Calculated properties

At the r2SCAN meta-GGA level, PtAlO4 [Cmmm] shows a density of states within about 0.2 eV of the Fermi level of 0.420 states/eV per atom, a Drude plasma energy (mean over directions) of 2.913 eV and a resistivity times mean free path, ρλ (mean over directions) of 16.66 10⁻¹⁶ Ω m². According to HSE06 hybrid DFT, In4AlP3Sb2 [#44] (at a pressure of 6 GPa) has a lattice constant a of 4.167 Å, a lattice constant b of 4.196 Å, a lattice constant c of 29.49 Å, a density of 5.298 g/cm³, a mean distance to the nearest neighbour of 2.529 Å and a shortest distance from Sb to its first shell of neighbours of 2.573 Å. According to r2SCAN meta-GGA, CaNb2O6 [#12] has a lowest optical phonon at the zone centre (negative if imaginary) of 144.8 cm⁻¹, a mean electronic relative permittivity of 3.961 and a long-wavelength refractive index (mean over directions) of 1.990. When CaNb2O6 (fersmite, Pbcn) is measured, the refractive index is 2.19 (at 589 nm, greatest principal value, natural mineral, about 6 wt% rare-earth oxides and 2 wt% TiO2). At the r2SCAN meta-GGA level, RhCu [P4/nmm] shows a resistivity times mean free path, ρλ (in the basal plane) of 8.158 10⁻¹⁶ Ω m² and a resistivity times mean free path, ρλ (along c) of 10.18 10⁻¹⁶ Ω m².